Crystal; Symmetry; Method; Density of states within about 0.2 eV of the Fermi level [states/eV per atom]; Shear modulus (Hill average) [GPa]; Young's modulus (Hill average) [GPa]; Poisson's ratio (Hill average); Longitudinal speed of sound in a polycrystal [km/s]; Transverse speed of sound in a polycrystal [km/s]
MgSc2HfN4; P2/m; DFT-PBEsol; 0.042; 160.5; 383.8; 0.196; 8.058; 4.955